r2SCAN predicts that Te solute at the Σ9(221)[1-10] STGB in fcc Ag (one solute atom per 0.76 nm²) (remark: only its sign was checked against measurements) has a Rice-Wang ΔW_sep per solute, no solute migration to a better surface site after cleavage (< 0 embrittling) of -1.30 eV and a solute-induced change in work of separation, without solute migration to a more stable surface site of -0.27 J/m^2. HSE06 predicts that Y substituting for Al at the (01-12) twin boundary in corundum Al2O3 (charge 0, one solute atom per 0.98 nm²) (remark: not checked against measurements) has a solute-induced change in the work of separation per solute atom in the Rice-Wang model, lowest-energy site on either fracture surface (negative = embrittling) of -1.22 eV.